Q: What does r2SCAN give for the (01-12) surface of Fe3Zr (R-3m, No. 166)?
A: The surface energy is 2.4 J/m2.

Q: What does r2SCAN give for HfSc2N (P3m1, No. 156)?
A: The energy above competing phases is 22 meV/atom and the states at Fermi level is 0.43 per eV per atom.

Task: estimate the r2SCAN result for Sn2Ir3Lu (P6mm, No. 183).
Answer: bulk modulus 148 GPa

Task: estimate the r2SCAN result for Al17Na15Se32 (P1, No. 1).
Answer: volume 26 Å³/atom